DFT results

With rVV10, we obtain for OsOI2 (Immm) a density of states N(E) averaged over approximately E_F ± 0.2 eV of 0.389 states/eV per atom and an average v_F of 5.624 10⁵ m/s.
With AM05, we obtain for RhIr3Mn2Ta2 (Fmmm) a density of states N(E) averaged over approximately E_F ± 0.2 eV of 0.884 states/eV per atom, a spin polarisation in the vicinity of the Fermi level of -20.25 % and a largest local spin magnetic moment μ_spin of 2.816 Bohr magnetons.
Calculations on Ti3NbSb2P2 (P3m1) (+3% uniaxial strain along [0001]) with TASK yield a density of states N(E) averaged over approximately E_F ± 0.2 eV of 0.405 states/eV per atom.
Calculations on Ca2CuO3 (Immm) (+1% biaxial strain in the (100) plane) with MS0 yield a density of states N(E) averaged over approximately E_F ± 0.2 eV of 0.115 states/eV per atom.
Calculations on Pd5Mn (Cmmm) with PBEsol+SOC yield a density of states N(E) averaged over approximately E_F ± 0.2 eV of 1.149 states/eV per atom, a largest local spin magnetic moment μ_spin of 3.885 Bohr magnetons and a maximum absolute site-resolved orbital moment m_orb of 0.011 Bohr magnetons.
Calculations on Pt2HfSe6 (P-3m1) (at 8 GPa) with LDA (VWN) yield a density of states N(E) averaged over approximately E_F ± 0.2 eV of 0.161 states/eV per atom.
With r2SCAN meta-GGA, we obtain for BaNiBiO6 (P312) (on the lattice of BaPtBiO6) a density of states N(E) averaged over approximately E_F ± 0.2 eV of 0.856 states/eV per atom, a spin polarisation in the vicinity of the Fermi level of -98.19 % and a largest local spin magnetic moment μ_spin of 0.147 Bohr magnetons.
Calculations on Ni6Zn2N (Fm-3m) with r2SCAN+rVV10 yield a density of states N(E) averaged over approximately E_F ± 0.2 eV of 0.638 states/eV per atom.
With r2SCAN meta-GGA, we obtain for GaAu2Mn (Fm-3m) (+1.2% uniaxial strain along [110]) a density of states N(E) averaged over approximately E_F ± 0.2 eV of 0.362 states/eV per atom, an average v_F of 9.329 10⁵ m/s, a spin polarisation in the vicinity of the Fermi level of -21.77 % and a largest local spin magnetic moment μ_spin of 4.235 Bohr magnetons.
With HSE06 hybrid DFT, we obtain for ordered YIn0.5Al0.5 (Amm2) a density of states N(E) averaged over approximately E_F ± 0.2 eV of 0.685 states/eV per atom.
Calculations on RuNb2HfN4 (P3m1) with DFT (PBEsol) yield a density of states N(E) averaged over approximately E_F ± 0.2 eV of 0.319 states/eV per atom.
With r2SCAN meta-GGA, we obtain for Co2HfSi2 (I4/mmm) a density of states N(E) averaged over approximately E_F ± 0.2 eV of 0.423 states/eV per atom, a direction-averaged Drude plasma frequency of 4.535 eV, an in-plane Drude plasma frequency of 3.796 eV, a c-axis Drude plasma frequency of 5.735 eV, a direction-averaged ρλ of 12.66 10⁻¹⁶ Ω m² and a (ρλ)_ab of 16.74 10⁻¹⁶ Ω m².
With optB88-vdW, we obtain for Sn2Ru (I4/mcm) (+0.8% biaxial strain in the (100) plane) a density of states N(E) averaged over approximately E_F ± 0.2 eV of 0.647 states/eV per atom.
With DFT-LDA, we obtain for AgLiPtSb (F-43m) (on the lattice of PtPdAgSb) a density of states N(E) averaged over approximately E_F ± 0.2 eV of 0.292 states/eV per atom and an average v_F of 8.327 10⁵ m/s.
With HSE12s, we obtain for Al2Pt3La (P6/mmm) a density of states N(E) averaged over approximately E_F ± 0.2 eV of 0.304 states/eV per atom.
Calculations on NbTiGe (Ima2) with r2SCAN meta-GGA yield a density of states N(E) averaged over approximately E_F ± 0.2 eV of 0.586 states/eV per atom, a direction-averaged Drude plasma frequency of 3.635 eV and a direction-averaged ρλ of 14.42 10⁻¹⁶ Ω m².